Computed values

Compound	Space group	System	Functional	Calculated band gap [eV]
RhKCs2F6	Fm-3m, no. 225	-	DFT-r2SCAN	2.7
Lu2CCl2	R-3m, no. 166	-2% uniaxial strain parallel to [1-100]	HSE06+D3(BJ)	1.6